Computed values

Ag2F8Rh (C2/m, monoclinic) | hybrid DFT (HSE06) | ε∞: 3.71 | refr. index: 1.93 | Δn: 0.461 | below-gap reflectance: 0.100 | optical polarizability: 17.2 Å³ per formula unit
DyS2Tl (R-3m, rhombohedral) | r2SCAN and r2SCAN+rVV10 | ε∞: 6.69 | phonon contribution to the static permittivity: 15.2 | refr. index: 2.59 | Δn: 0.114 | below-gap reflectance: 0.196 | optical polarizability: 16.0 Å³ per formula unit
LaNiO4 (P-1, triclinic) | hybrid DFT (HSE06) | ε∞: 4.86 | refr. index: 2.20 | Δn: 0.453 | below-gap reflectance: 0.141 | optical polarizability: 10.4 Å³ per formula unit
CoF5Sb (C2/c, monoclinic) | hybrid DFT (HSE06) | ε∞: 2.70 | refr. index: 1.64 | Δn: 0.115 | below-gap reflectance: 0.059 | optical polarizability: 8.11 Å³ per formula unit
Ca2LaVN4 (Pmn21) | DFT (r2SCAN) | ε∞: 5.81 | phonon contribution to the static permittivity: 9.87 | refr. index: 2.41 | Δn: 0.165 | below-gap reflectance: 0.171 | optical polarizability: 19.5 Å³ per formula unit
AgBaF6Ir (P312, trigonal) | DFT (r2SCAN) (remark: has imaginary modes) | ε∞: 2.50 | refr. index: 1.58 | Δn: 0.068 | below-gap reflectance: 0.051 | optical polarizability: 12.7 Å³ per formula unit | ωLO,max: 527 1/cm
europous chloride (Pnma, orthorhombic) | hybrid DFT (HSE06) | ε∞: 3.44 | refr. index: 1.85 | Δn: 0.010 | below-gap reflectance: 0.090 | optical polarizability: 7.87 Å³ per formula unit
NbNiO6Rh (P4_2nm, tetragonal) | r2SCAN+U and HSE06 | ε∞: 11.3 | phonon contribution to the static permittivity: 70.5 | refr. index: 3.35 | Δn: 0.142 | below-gap reflectance: 0.292 | optical polarizability: 17.9 Å³ per formula unit
FNbO4Zr (P222_1, orthorhombic) | hybrid DFT (HSE06) | ε∞: 3.98 | refr. index: 2.00 | Δn: 0.240 | below-gap reflectance: 0.111 | optical polarizability: 11.1 Å³ per formula unit
Sr4Al6O12(SO4) (I-43m) | DFT (r2SCAN) (remark: has imaginary modes) | ε∞: 2.52 | refr. index: 1.59 | Δn: 0.000 | below-gap reflectance: 0.052 | optical polarizability: 32.7 Å³ per formula unit | ωLO,max: 1143 1/cm
AsO4Pd (Cm, monoclinic) | PBEsol+U | ε∞: 13.5 | phonon contribution to the static permittivity: 31.5 | refr. index: 3.67 | Δn: 1.272 | below-gap reflectance: 0.327 | optical polarizability: 12.7 Å³ per formula unit
BeSb2 (C2/c) | r2SCAN and r2SCAN+rVV10 | ε∞: 14.9 | phonon contribution to the static permittivity: 0.12 | refr. index: 3.86 | Δn: 0.074 | below-gap reflectance: 0.347 | optical polarizability: 15.2 Å³ per formula unit
lanthanum calcium borate (C2, monoclinic) | hybrid DFT (HSE06) | ε∞: 2.85 | refr. index: 1.69 | Δn: 0.056 | below-gap reflectance: 0.066 | optical polarizability: 30.2 Å³ per formula unit
S2Sb (C2/m, monoclinic) | hybrid DFT (HSE06) | ε∞: 11.0 | refr. index: 3.32 | Δn: 0.827 | below-gap reflectance: 0.288 | optical polarizability: 12.8 Å³ per formula unit
Cu2S3Si (Cmc2_1, orthorhombic) | hybrid DFT (HSE06) | ε∞: 6.65 | refr. index: 2.58 | Δn: 0.096 | below-gap reflectance: 0.195 | optical polarizability: 16.3 Å³ per formula unit
SrCaTiO4 (I4mm) | hybrid DFT (HSE06) | ε∞: 4.23 | refr. index: 2.06 | Δn: 0.018 | below-gap reflectance: 0.120 | optical polarizability: 11.3 Å³ per formula unit